crystal; symmetry; case; method; remark; result
TiN(111) capped by 1 ML O in the next-layer N positions, with one in three O bearing H; -; reaction O-H* + HfCp2Cl2 → O-Hf(C5H5)2Cl* + HCl (HfCp2Cl2 = dichlorobis(cyclopentadienyl)hafnium), 0.93 nm² supercell, gas pressure 10 Pa; transition-state theory on rev-vdW-DF2//r2SCAN+rVV10; not checked against measurements; "Ea for desorption of the gaseous product (Arrhenius, 250 °C) 0.34 eV; base-10 logarithm of the product desorption rate constant in s⁻¹ at 250 °C 11.7"
vitreous SiO₂; -; one Kr atom, at the bottleneck of one simulation cell, within a ring of 7 Si and 7 O, centered 2.11 Å from the nearest atom of the unperturbed glass, shortest contact Kr···O 2.77 Å; r2SCAN on r2SCAN+rVV10 geometries; "not checked against measurements; a learned potential made the glass"; "energy barrier for permeation from the gas phase to the highest saddle point on the most favourable path through the glass 1.75 eV; migration barrier from the lowest-energy site to the highest saddle point on the most favorable path through the glass 1.74 eV"
non-crystalline HfO₂ carrying 6.7 OH per nm² of surface; -; "C atom (bonded to 2 H and 2 C; one of 2 alike) of intact adsorbed BuNH2, adsorption density 0.84 nm⁻²"; PBEsol ΔSCF on r2SCAN+rVV10 geometries; "its lab check passed, but had no case like this; one small patch, and a learned potential made the glass"; C 1s BE (vs. E_vac of the adsorbate-free surface, one-point calibration to experiment) 289.63 eV
HF₂⁻-induced Ge–O bond breaking in the oxidized-SiGe model compound Ge(OH)₂F-OSiH₃ in water; -; explicit solvation by 3 further H2O, 1 mol dm⁻³ etchant, associative mechanism as an alternative to the lowest route found; ωB97M-V/C-PCM//B3LYP-D4; this method missed its lab check; Gibbs free energy of activation ΔG‡ at 25 °C for the greatest climb from the reactants or any previously reached minimum 37.1 kJ/mol
the gas-phase dissociative ionization e⁻ + GeMeCl3 → GeMeCl2⁺ + Cl + 2 e⁻; -; -; CCSD(T)//ωB97X-D3(BJ); not checked against measurements; minimum energy thermochemically required for the reaction at 0 K 11.71 eV
ZrO2; P42/nmc; Ag on Zr's site; DD-RSH-CAM; -; emission linewidth at 300 K for electron capture by the -2 charge state 0.76 eV
Rb₂Au₃; Immm; r2SCAN-optimized geometry with lattice parameters a < b < c; r2SCAN; -; mean Fermi velocity vF 10.1 ×10⁵ m/s
O_i defect in amorphous In-Ga-Zn oxide, cation ratio In:Ga:Zn = 1:2:1; -; at a site where it rests at charge 0 as a peroxide ion, with O bonded to Ga at 1.91 Å, Zn at 1.94 Å, and O bonded to Ga at 1.87 Å; HISS; "a learned potential made the glass; not checked against measurements, and a related check on crystals missed; one site in one model"; "(0/−2) thermodynamic transition level below the conduction band edge 1.53 eV; (0/−2) thermodynamic transition level above the valence band edge 2.21 eV"
gas-phase reaction RhCp(CO)(PF3) → RhCp(CO) + PF3; -; -; CCSD(T)//PBE0-D3(BJ); "not checked against measurements; a ground state's spin is unsure"; ΔH_diss(298 K) of the bond 240.4 kJ/mol
Si-O bond-breaking step for hydridosilsesquioxane (cluster model SiH₂(OSiH₃)-OSiH₃) reacting with the HF/H₃O⁺ pair in water; -; associative route in 1 M pre-associated etchant with 3 extra explicit solvent waters; PBE0-D3(BJ)/SMD//B3LYP-D4; this method missed its lab check; "Gibbs free energy of activation ΔG‡ at 25 °C for the greatest climb from the reactants or any previously reached minimum 65.1 kJ/mol; log10 of the Eyring rate constant per bond (s⁻¹) at 25 °C and 1 M preassociated etchant 1.4"
reaction NH₂* + O* → NH* + OH* on Si-terminated NbSi₂(101̄2); -; -; harmonic transition-state theory on rev-vdW-DF2; "this method missed its lab check on barriers; the surface itself rearranges; the barrier may be too low, as DFT didn't follow the whole path"; "log₁₀(k1/s⁻¹), forward step, per site with θ = 1 for each adsorbed reactant, T = 200 °C 1.1; log₁₀(k1/s⁻¹), forward step, per site with θ = 1 for each adsorbed reactant, T = 300 °C 3.1; log₁₀(k1/s⁻¹), forward step, per site with θ = 1 for each adsorbed reactant, T = 400 °C 4.6; log10(k_rev/s⁻¹) at 300 °C, per site at unit coverages 6.7"
Zr–Ba pair (neutral atoms, isolated); -; lowest-energy state found, μ > 0 for Ba(δ+) polarity; scalar-relativistic r2SCAN; -; "dipole moment function μ(R) at R = 1.4 Å 0.53 D; dipole moment function μ(R) at R = 1.5 Å 0.69 D; dipole moment function μ(R) at R = 1.6 Å 0.77 D; dipole moment function μ(R) at R = 1.8 Å 1.13 D; dipole moment function μ(R) at R = 2 Å 1.85 D; dipole moment function μ(R) at R = 2.2 Å 4.48 D"
bare TiN(100) versus amorphous SiO2 with 4.1 OH per nm²; -; "initial uptake of bis(ethylbenzene)molybdenum after the inhibitor acetylacetone (enol) (100 Pa; a full layer wherever it stays), precursor at 10 Pa"; transition-state theory on optB88-vdW//r2SCAN+rVV10 (no better than guessing on published processes); "r2SCAN+rVV10 missed its lab check on sticking probabilities; first steps on ideal surfaces, not a film's selectivity; one patch of a glass that a learned potential made; the limits are for a further step that takes 1 s or no time; the slab has a lower form; this approach missed its lab check on selectivity; uptake on SiO2 is rough; uptake on TiN(100) is rough"; "lower bound of log10 of the TiN(100)-to-SiO₂ uptake-rate ratio at 150 °C -46.8; lower bound of log10 of the TiN(100)-to-SiO₂ uptake-rate ratio at 250 °C -37.0; lower bound of log10 of the TiN(100)-to-SiO₂ uptake-rate ratio at 350 °C -31.0; upper limit of the common logarithm of the ratio of the uptake rate on the (100) surface of TiN to that on SiO₂ at 150 °C -43.7; upper limit of the common logarithm of the ratio of the uptake rate on the (100) surface of TiN to that on SiO₂ at 250 °C -32.7; upper limit of the common logarithm of the ratio of the uptake rate on the (100) surface of TiN to that on SiO₂ at 350 °C -25.2"
ferroelectric Pca21-phase Hf₀.₇₅Zr₀.₂₅O₂ with uncompensated V_O (3.12% of O sites); -; σ = 0, Hf₂₄Zr₈O₆₂ SQS (one configuration), homogeneous P reversal through P4_2/nmc; LDA; "the same calculation in r2SCAN+rVV10 missed its lab check; real films switch at far lower fields"; "ideal coercive field from the steepest point of the switching energy profile, forward 16.2 MV/cm; intrinsic Ec from the steepest slope of the path (backward) 16.7 MV/cm"
an O vacancy near the interface of Al2O3 on 4H-SiC(0001); -; 1.8 Å into the amorphous Al2O3 from interface 2, the C face, (000-1), of 4H-SiC against Al2O3, at a site bonded to 3 Al; HSE06; "one site in one model; the glass itself may hold the carrier; not converged with the cell's size; this method missed its lab check"; "fixed-geometry -1 → -2 level above the valence-band edge of 4H-SiC 3.55 eV; ionic relaxation energy in charge state -2 after a vertical transition from charge state -1 0.65 eV; fixed-geometry -2 → -1 level above the valence-band edge of 4H-SiC 2.13 eV; ionic relaxation energy in charge state -1 after a vertical transition from charge state -2 0.78 eV; ΔQ (-1/-2) 1.7 amu^½ Å"
gas-phase reaction BMe3(PH3) → BMe3 + PH3; -; -; CCSD(T)//PBE0-D3(BJ); -; ΔH_diss(298 K) of the bond 9.6 kJ/mol
elemental silver; Fm3̄m; free-standing (111) nanofilm (thickness 0.24 nm), 1 ML, T = 300 K, I ∥ [101̄]; r2SCAN; not checked against measurements; "ballistic conductance divided by width (Gb/W) 3.03 G₀/nm; ballistic conductance per unit area 0.989 ×10¹⁵ S/m²; area-normalized ballistic conductance relative to bulk 1.09; conductivity relative to bulk at the same constant relaxation time 1.14"
Ar–K pair (neutral atoms, isolated); -; minimum-energy electronic state among those found; scalar-relativistic r2SCAN; -; "gap from the lowest to the next electron configuration found with the atoms 0.15 Å apart 0.60 eV; gap from the lowest to the next electron configuration found with the atoms 0.25 Å apart 0.62 eV; gap from the lowest to the next electron configuration found with the atoms 0.3 Å apart 0.79 eV; gap from the lowest to the next electron configuration found with the atoms 0.35 Å apart 0.58 eV; gap from the lowest to the next electron configuration found with the atoms 0.4 Å apart 0.32 eV; gap from the lowest to the next electron configuration found with the atoms 0.5 Å apart 0.53 eV"
exchange reaction RhCl(PF₃)₂(g) + SiH₂Cl₂(g) → RhH(PF₃)₂(g) + SiHCl₃(g); -; -; ωB97M-V//ωB97X-D3(BJ); -; "Eckart tunneling coefficient of the highest-lying transition state at 100 °C 1; Eckart tunneling coefficient of the highest-lying transition state at 200 °C 1; Eckart tunneling coefficient of the highest-lying transition state at 300 °C 1; Eckart tunneling coefficient of the highest-lying transition state at 400 °C 1"
perovskite SrHfO3 with 2 N for O and 1 O vacancy in 8 formula units; -; lowest arrangement found, stress-free, space group P1; PBEsol; not checked against measurements; calculated band gap 2.4 eV
amorphous InGaZnO₄ quenched at 270 K/ps; -; O atom (bonded to 2 In and 2 Zn at 1.91 to 2.25 Å), quenched sample no. 1, free of defects; r2SCAN; "such values missed their lab check; a learned potential made the glass"; "C_Q (e²qQ/h) of ¹⁷O 1.71 MHz; electric-field-gradient (EFG) asymmetry η 0.77"
HfZrO4; Pc; Ag on Hf's site, polar orthorhombic phase, Hf and Zr in alternate (001) planes, charge -3; r2SCAN; "such values missed their lab check, which had only other elements; the frozen core may make Hf's shifts 10 to 20% too large"; "Hf 4f EB(defective) − EB(pristine) in the initial-state picture for an atom 3.6 Å from the defect centre -0.58 eV; Hf 4f EB(defective) − EB(pristine) in the initial-state picture for an atom 3.7 Å from the defect centre -0.59 eV"
Co–Se pair (neutral atoms, isolated); -; lowest-lying state found, central collision (b = 0), energy in the centre-of-mass frame; scalar-relativistic MP2; "not checked against measurements; less sure, as one determinant describes the pair poorly"; "minimum approach distance at an energy of 1 eV 1.668 Å; minimum approach distance at an energy of 100 eV 0.993 Å"
adsorbed NO on Co/Si-terminated CoSi₂(110); -; -; detailed balance with unit sticking on optB88-vdW//rev-vdW-DF2; the same calculation in rev-vdW-DF2 missed its lab check on binding energies; "log₁₀ of the desorption rate coefficient in s⁻¹ at 200 °C -6.0; log₁₀ of the desorption rate coefficient in s⁻¹ at 300 °C -2.2; log₁₀ of the desorption rate coefficient in s⁻¹ at 400 °C 0.4"